| crystal | space group | system | functional | remark | result |
|---|---|---|---|---|---|
| Nb$_{2}$OC | Imm2, orthorhombic | neutral Va$_{\mathrm{Nb}}$ center (next to 4 C and 2 O), 36-atom supercell | PBE | doubtful: the moment doesn't fit the electron count, so bands are partly filled on this k-mesh | net spin moment of the cell 0.533 μB; largest spin moment on one atom 0.067 μB |
| InAlO$_{3}$ | R3c, rhombohedral | - | LDA | - | lattice constant a 5.099 Å; lattice constant c 13.19 Å |